Simulation summary

DFT (PBEsol) gives randomly located iridium vacancy defects (V_Ir) in IrSi [Pnma, orthorhombic] (Ir-site fraction 6%, overall site fraction 3.0/100) a shortest Ir–Ir distance of 2.78 angstrom, a minimum Ir–Si nearest-neighbor distance of 2.32 angstrom and a shortest Si–Si distance of 2.39 angstrom.
a collision-limit estimate on r2SCAN-D4//PBE0-D3(BJ) predicts that the gas-phase reaction SbH2(iBu) → SbH2 + iBu (remark: not checked against measurements) has a log10 k_∞ (s⁻¹), upper bound, 200 °C of -3.7, a log10 k_∞ (s⁻¹), upper bound, 300 °C of 0.2 and a log10 k_∞ (s⁻¹), upper bound, 400 °C of 3.0.